initially unpassivated copper (100) surface with iodine adsorbed to an areal density of 11.8 atoms/nm², 1.01 nm² cell; r2SCAN+rVV10 (remark: a rebuilt layer, which a real surface needn't reach); number of back bonds broken in the simulation cell 21
structurally rearranged, initially clean (001) face of monoclinic HfO2 that has adsorbed 2.8 HCl molecules per square nanometer, 1.05 nm² cell; r2SCAN+rVV10; number of back bonds broken in the simulation cell 0.0
partially Cl-substituted Si(100)-(2×1) with one OH and one H per dimer and all OH on the same side of the row, 2.5 OH nm⁻² exchanged for Cl, 1.18 nm² cell; r2SCAN+rVV10; number of back bonds broken in the simulation cell 0.0
F/NH-terminated β-Si3N4(0001) surface (6.0 F and 6.0 NH per nm²) after replacement of 2.7 N atoms per nm² with 3 F each, 1.50 nm² cell; r2SCAN+rVV10 (remark: a rebuilt layer, which a real surface needn't reach; this coverage is unstable against its neighbours, or a lower structure was missed); number of back bonds broken in the simulation cell 3